Simulation summary

1. cubic BN, H_i-Vac_N complex, +1 charge state, symmetry close to C3v: r2SCAN meta-GGA d(H–B) at the defect 1.216 Å, total magnetic moment (spin contribution) 1 μ_B